Calculated properties

Task: estimate the r2SCAN result for BeGe2O5 in Pnnm.
Answer: shear modulus 102 GPa and tensile modulus 256 GPa

Task: estimate the r2SCAN result for cubic RhIrP in F$\bar{4}$3m.
Answer: E$_{f}$ -0.67 eV atom⁻¹

Q: What does HSE06 give for orthorhombic NaGaAs$_{4}$ in Pnma?
A: The computed lowest direct bandgap is 0.84 eV.

Task: estimate the Boltzmann equation in the hybrid HSE06 result for tetragonal Rb$_{2}$MgSnTe$_{4}$ in I$\bar{4}$2m (temperature: 300).
Answer: average lattice thermal conductivity at 300 K from the Boltzmann transport equation (HSE06) 0.76 W/m-K, lowest directional lattice thermal conductivity at 300 K from the Boltzmann transport equation with HSE06 0.46 W/m-K, anisotropy factor κ$_{lat}$(max)/κ$_{lat}$(min) at T = 300 K from the BTE with the HSE06 hybrid functional 2.98, average phonon broadening relative to mode frequency at 300 K from the BTE with the HSE06 hybrid functional 2.97 % and off-diagonal fraction κ$_{OD}$/κ$_{L}$ at 300 K from phonon Boltzmann transport at the HSE06 level 10.19 %

Q: What does r2SCAN give for the stannite Cu$_{2}$ZnSiTe$_{4}$ (101) surface in I$\bar{4}$2m?
A: The surface formation energy is 0.42 J m⁻².

Task: estimate the r2SCAN result for orthorhombic ScAlGe in Cmcm.
Answer: phonon-limited resistivity along the most conductive direction at 300 K 16.03 uOhm cm, electrical resistivity anisotropy ratio (max/min) 1.89, Ziman resistivity ρ$_{e}$-ph at T = 77 K (r²SCAN) 2.41 uOhm cm, r2SCAN relative temperature coefficient of the electron-phonon resistivity, d(ln ρ)/dT, at 300 K 0.381 % per K, τ$_{Drude}$ (300 K, r2SCAN) 14.3 fs and ħω_p (r²SCAN) 4.07 eV

Q: What does r2SCAN give for hexagonal GdCo$_{3}$Ni$_{2}$ in P6/mmm?
A: The computed energy gap is 0.00 eV.

Q: What does r2SCAN give for trigonal BeTiN$_{2}$ in P3m1?
A: The computed energy gap is 1.47 eV.

Q: What does r2SCAN give for rhombohedral Cs$_{4}$Dy$_{3}$BiS$_{8}$ in R$\bar{3}$m?
A: The E$_{f}$ is -1.84 eV atom⁻¹.

Task: estimate the r2SCAN result for the hexagonal Ta$_{3}$WN$_{4}$ (10$\bar{1}$0) surface in P$\bar{6}$m2.
Answer: surface formation energy 2.06 J m⁻²

Q: What does r2SCAN+rVV10 give for trigonal AgScTe$_{2}$ in P$\bar{3}$m1?
A: The crystal density is 6.51 g/cm³, the signed distance to the hull of all other phases (positive above) is 4 meV atom⁻¹ and the crystal binding energy relative to isolated atoms is 4.03 eV atom⁻¹.

Q: What does HSE06+D3 give for monoclinic CuTeCl$_{5}$ in C2?
A: The E$_{f}$ is -0.64 eV atom⁻¹.